First-principles data

a-SiO₂ with 4.1 surface OH sites per nm², band of the O-H stretch of OH bonded to Hf (the lower in wavenumber of 2 such; one mode per cell) at the reacting site before the step O-H* + O-Hf(OH)3* → (O)2Hf(OH)2* + H2O (earlier: HfCl4 binds at O-H and loses Cl as HCl, then H2O replaces the grafted group's Cl with OH, releasing HCl (three times)), 1.5 nm² cell by r2SCAN+rVV10 (remark: one small patch, and a learned potential made the glass) => mean length of the stretching bonds 0.961 Å, Cartesian force constant between the bond's two atoms (along the bond) 50.3 eV/Å²